1. ScMgCu4Sn2 [P4/mmm]: DFT (r2SCAN) imaginary part of the interband dielectric function at 3 eV 14, imaginary part of the interband dielectric function at 5 eV 7.1
2. Mn3 Ta2 V1 [P4/mmm, tetragonal]: DFT (r2SCAN) imaginary part of the interband dielectric function at 3 eV 31, imaginary part of the interband dielectric function at 5 eV 14
3. Co3 Cu2 Y1 [P6/mmm, hexagonal]: DFT (r2SCAN) imaginary part of the interband dielectric function at 3 eV 13, imaginary part of the interband dielectric function at 5 eV 6.7
4. N2 Sb1 Sc3 [P6_3/mmc, hexagonal]: DFT (r2SCAN) imaginary part of the interband dielectric function at 3 eV 4.4, imaginary part of the interband dielectric function at 5 eV 6.7
5. In4 Pd3 Pt1 [R-3m, rhombohedral]: DFT (r2SCAN) imaginary part of the interband dielectric function at 3 eV 9.4, imaginary part of the interband dielectric function at 5 eV 6.9
6. L21 Co2NbAl: DFT (r2SCAN) imaginary part of the interband dielectric function at 3 eV 35, imaginary part of the interband dielectric function at 5 eV 8.5
7. La3Pt8Ga3 [C2/m]: DFT (r2SCAN) imaginary part of the interband dielectric function at 0.5 eV 81, imaginary part of the interband dielectric function at 0.75 eV 51, imaginary part of the interband dielectric function at 1 eV 41, imaginary part of the interband dielectric function at 1.25 eV 35, imaginary part of the interband dielectric function at 1.5 eV 25, imaginary part of the interband dielectric function at 2 eV 20
8. D023-VAl3 [I4/mmm]: DFT (r2SCAN) imaginary part of the interband dielectric function at 0.5 eV 44, imaginary part of the interband dielectric function at 0.75 eV 38, imaginary part of the interband dielectric function at 1 eV 28, imaginary part of the interband dielectric function at 1.25 eV 25, imaginary part of the interband dielectric function at 1.5 eV 22, imaginary part of the interband dielectric function at 2 eV 24
9. As1 Ni1 Sn1 [Pmn2_1, orthorhombic]: DFT (r2SCAN) imaginary part of the interband dielectric function at 0.5 eV 22, imaginary part of the interband dielectric function at 0.75 eV 26, imaginary part of the interband dielectric function at 1 eV 23, imaginary part of the interband dielectric function at 1.25 eV 29, imaginary part of the interband dielectric function at 1.5 eV 36, imaginary part of the interband dielectric function at 2 eV 32
10. Sc4Se2S [Cmmm]: DFT (r2SCAN) imaginary part of the interband dielectric function at 3 eV 4.7, imaginary part of the interband dielectric function at 5 eV 5.4
11. Sc2NbPd9 [P4/mmm]: DFT (r2SCAN) imaginary part of the interband dielectric function at 3 eV 25, imaginary part of the interband dielectric function at 5 eV 7.2
12. ScWC2 [P63/mmc]: DFT (r2SCAN) imaginary part of the interband dielectric function at 0.5 eV 14, imaginary part of the interband dielectric function at 0.75 eV 10, imaginary part of the interband dielectric function at 1 eV 13, imaginary part of the interband dielectric function at 1.25 eV 13, imaginary part of the interband dielectric function at 1.5 eV 13, imaginary part of the interband dielectric function at 2 eV 11
13. Fe1 Pt1 Rh2 [I-4m2, tetragonal]: DFT (r2SCAN) imaginary part of the interband dielectric function at 0.5 eV 96, imaginary part of the interband dielectric function at 0.75 eV 83, imaginary part of the interband dielectric function at 1 eV 64, imaginary part of the interband dielectric function at 1.25 eV 51, imaginary part of the interband dielectric function at 1.5 eV 55, imaginary part of the interband dielectric function at 2 eV 43
14. Sr2MgPt4Sb3 [P-4m2]: DFT (r2SCAN) imaginary part of the interband dielectric function at 3 eV 8.4, imaginary part of the interband dielectric function at 5 eV 6.3
15. Ir4 Sn3 Y2 Zn1 [P-4m2, tetragonal]: DFT (r2SCAN) imaginary part of the interband dielectric function at 0.5 eV 62, imaginary part of the interband dielectric function at 0.75 eV 34, imaginary part of the interband dielectric function at 1 eV 26, imaginary part of the interband dielectric function at 1.25 eV 22, imaginary part of the interband dielectric function at 1.5 eV 21, imaginary part of the interband dielectric function at 2 eV 18
16. In1 Sb3 Zr2 [P-4m2, tetragonal]: DFT (r2SCAN) imaginary part of the interband dielectric function at 3 eV 24, imaginary part of the interband dielectric function at 5 eV 13